Calculated properties

optB86b-vdW on r2SCAN geometries predicts that dissolved Al in Ti5Si3 (P63/mcm) (rich limits set by the pure elements or spontaneous vacancies, ignoring other compounds) (remark: not checked against measurements) has an equilibrium Ea for interstitial diffusion from the ground-state site, Ti-rich of 3.52 eV and an equilibrium Ea for interstitial diffusion from the ground-state site, Si-rich of 2.88 eV.